crystal & symmetry & system & functional & result \\
\hline
KZrTe$_{2}$ & - & film, in (11$\bar{2}$0) orientation,, with a thickness of about 8 Å, orientation given in the ordered crystal's own axes & PBEsol & density of states within about 0.2 eV of the Fermi level 0.577 states/eV per atom \\
MnNi$_{2}$Al$_{3}$ & - & film, in (110) orientation,, thickness of about 8 Å, with substitution of the outermost Al by Zn & HSE06 & density of states within about 0.2 eV of the Fermi level 0.293 states/eV per atom; largest spin moment on one atom 4.155 μB \\
TiNb$_{2}$C$_{2}$ & C2/c & (110) face, 4.4 Å thick film & PBEsol & density of states within about 0.2 eV of the Fermi level 0.436 states/eV per atom \\
(110)-oriented ZnRh$_{2}$B surface & No. 63 & 5.6 Å film & HSE06 & density of states within about 0.2 eV of the Fermi level 0.298 states/eV per atom \\